{"formula": "ZrTaNbVC4", "sg": "R3m", "case": "biaxially strained by +3% in the (0001) plane", "xc": "r²SCAN+D3(BJ)-ATM+SOC", "remark": "doubtful: it includes the strain energy of another functional's geometry", "strain-induced change in total energy [meV/atom]": 24.55}
{"formula": "WMoS2Se2", "sg": "Cm", "xc": "rVV10", "hole effective mass mh* harmonically averaged over directions [m_0]": 0.764}
{"formula": "CdZnSSe", "sg": "P3m1", "case": "-1.5% biaxial strain in the (11-20) plane", "xc": "r2SCAN meta-GGA", "unit cell dimension a [Å]": 4.031, "c [Å]": 13.28, "mass per unit volume [g/cm3]": 5.057, "mean nearest-neighbour distance [Å]": 2.427, "shortest Cd–neighbor distance in the first coordination shell [Å]": 2.510, "longest Cd bond length in the first coordination shell [Å]": 2.618}
{"formula": "Sc2Mn3Si", "sg": "P63/mmc", "xc": "DFT (PBE)", "enthalpy of formation [eV atom⁻¹]": -0.37}